Calculations on Na2MgBrClI2 (No. 71) with GGA-PBEsol yield a volume of 30.0 Å³ per atom.